{"formula": "InGaZnO4 quenched into the amorphous state at 270 K ps⁻¹", "case": "Ga atom (bonded to 4 O at 1.84 to 1.91 Å), defect-free, quenched sample 6", "xc": "DFT (r2SCAN)", "remark": "such values missed their lab check; a learned potential made the glass", "NQCC C_Q for Ga-71 [MHz]": 13.6, "quadrupolar asymmetry": 0.77}